When CsKAuSb (Ama2) is calculated with DFT-r2SCAN, the density is 5.247 g/cm³, the mean distance to the nearest neighbour is 3.126 Å, the lattice constant a is 7.056 Å, the lattice constant b is 7.877 Å, the lattice constant c is 11.18 Å and the mean distance from Cs to its 15 nearest neighbours is 4.083 Å.
We ran DFT-r2SCAN on CsYW2O8 (P-3m1) and found that its density is 4.616 g/cm³, its mean distance to the nearest neighbour is 1.934 Å, its lattice constant a is 6.029 Å, its lattice constant c is 8.199 Å and its mean distance from the Y site to its 6 nearest neighbours is 2.243 Å.
We ran DFT-r2SCAN on HfNbWC₂ (R3m) and found that its density is 12.26 g/cm³, its mean distance to the nearest neighbour is 2.188 Å, its lattice constant a is 3.175 Å, its lattice constant c is 22.31 Å and its mean distance from the Nb site to its 6 nearest neighbours is 2.263 Å.
When Ca₄Ru (Pm-3m) is calculated with DFT-r2SCAN, the density is 2.508 g/cm³, the mean distance to the nearest neighbour is 3.017 Å, the lattice constant a is 5.573 Å and the mean distance from the Ru site to its 6 nearest neighbours is 2.786 Å.
We ran r²SCAN+D3(BJ) on BF2 (P21/c) and found that its density is 2.096 g/cm³, its mean distance to the nearest neighbour is 1.322 Å, its β of the conventional cell is 125.3 °, its shortest distance from F to its first shell of neighbours is 1.319 Å and its longest distance from F to its first shell of neighbours is 1.328 Å. Experiment gives it a density of 1.92 g/cm³ (monoclinic, calculated from unit cell).
When NbO (Pm-3m) (+2% biaxial strain in the (110) plane) is calculated with DFT-r2SCAN, the density is 7.045 g/cm³, the mean distance to the nearest neighbour is 2.116 Å, the shortest distance from O to its first shell of neighbours is 2.116 Å, the longest distance from O to its first shell of neighbours is 2.151 Å and the strain normal to the (110) plane is -1.382 %. Experimentally, unstrained NbO (cubic, Pm-3m) has a density of 7.3 g/cm³ (theoretical density).
We ran DFT-HSE06 on In2MnZnF6 (Fm-3m) (+2% biaxial strain in the (110) plane) and found that its density is 5.066 g/cm³, its mean distance to the nearest neighbour is 2.252 Å, its shortest distance from In to its first shell of neighbours is 2.916 Å, its longest distance from In to its first shell of neighbours is 3.060 Å and its strain normal to the (110) plane is -2.023 %.
When BaCaGeBi (Pmmm) is calculated with DFT-r2SCAN, the density is 6.013 g/cm³, the mean distance to the nearest neighbour is 3.450 Å, the lattice constant a is 4.598 Å, the lattice constant b is 5.144 Å, the lattice constant c is 5.359 Å and the mean distance from the Ge site to its 12 nearest neighbours is 3.565 Å.
We ran DFT-r2SCAN on Cu3Au-type CrPt₃ (-1.5% biaxial strain in the (001) plane) and found that its density is 18.14 g/cm³, its mean distance to the nearest neighbour is 2.714 Å, its shortest distance from Cr to its first shell of neighbours is 2.714 Å, its longest distance from Cr to its first shell of neighbours is 2.757 Å and its strain normal to the (001) plane is 1.626 %.
When WMoCoAl (F-43m) is calculated with DFT-r2SCAN, the density is 10.90 g/cm³, the mean distance to the nearest neighbour is 2.626 Å, the lattice constant a is 6.063 Å and the mean distance from the Co site to its 8 nearest neighbours is 2.626 Å.
We ran DFT-PBEsol on Gd3InO (P-4m2) and found that its density is 9.192 g/cm³, its mean distance to the nearest neighbour is 2.584 Å, its lattice constant a is 4.775 Å, its lattice constant c is 4.774 Å and its mean distance from the In site to its 12 nearest neighbours is 3.376 Å.
When Mo2Pb3Sb (Fmm2) is calculated with DFT-r2SCAN, the density is 11.64 g/cm³, the mean distance to the nearest neighbour is 2.900 Å, the lattice constant a is 5.572 Å, the lattice constant b is 9.639 Å, the lattice constant c is 9.939 Å and the mean distance from the Pb site to its 15 nearest neighbours is 3.366 Å.
When Ti₃Sb (Pm-3n) is calculated with DFT-r2SCAN, the density is 6.264 g/cm³, the mean distance to the nearest neighbour is 2.677 Å, the lattice constant a is 5.201 Å and the mean distance from Sb to its 12 nearest neighbours is 2.908 Å. When it is measured, a = 5.219 Å (Cr3Si type (A15)).
We ran DFT-PBEsol on BaCa₂Zn₂ (Cmmm) and found that its density is 3.640 g/cm³, its mean distance to the nearest neighbour is 2.972 Å, its lattice constant a is 4.448 Å, its lattice constant b is 16.64 Å, its lattice constant c is 4.294 Å and its mean distance from the Ba site to its 2 nearest neighbours is 3.464 Å.
When TiHg₂Cu₃ (P-3m1) is calculated with DFT-r2SCAN, the density is 11.59 g/cm³, the mean distance to the nearest neighbour is 2.670 Å, the lattice constant a is 4.404 Å, the lattice constant c is 5.459 Å and the mean distance from the Ti site to its 14 nearest neighbours is 2.867 Å.
We ran DFT-r2SCAN on KLaSe₂ (P6₃/mmc) and found that its density is 4.278 g/cm³, its mean distance to the nearest neighbour is 3.119 Å, its lattice constant a is 4.425 Å, its lattice constant c is 15.38 Å and its mean distance from the Se site to its 3 nearest neighbours is 3.032 Å.